First-principles data

We ran r2SCAN+rVV10 on octafluorocyclobutane adsorbed on aminated monoclinic HfO2(001), with 3.8 bridging NH2 and 3.8 bridging OH per nm² (coverage 0.95 per nm², intact) (remark: the surface is metastable, as it has a lower form) and found that its closest bonding distance of adsorbate F to surface Hf is 2.80 angstrom and its largest change in d(C–F) from the free to the adsorbed molecule is 0.010 angstrom.